Simulation summary

## CuO₈W₂Zn (P1)
r2SCAN meta-GGA results
phonon free energy F_ph(50 K): 70 meV per atom
phonon free energy F_ph(100 K): 69 meV per atom
phonon free energy F_ph(200 K): 60 meV per atom
phonon free energy F_ph(298 K): 43 meV per atom
phonon free energy F_ph(600 K): -42 meV per atom
phonon free energy F_ph(1000 K): -210 meV per atom

## Ca2ZnSnO5 (Cmc21)
r2SCAN meta-GGA results
Ca a-axis RMS displacement at 298 K: 0.075 Å
rms displacement of Ca along the b axis at 298 K: 0.082 Å
root-mean-square displacement of calcium along the c axis at 298 K: 0.113 Å
Zn a-axis RMS displacement at 298 K: 0.075 Å
rms displacement of Zn along the b axis at 298 K: 0.079 Å
root-mean-square displacement of zinc along the c axis at 298 K: 0.089 Å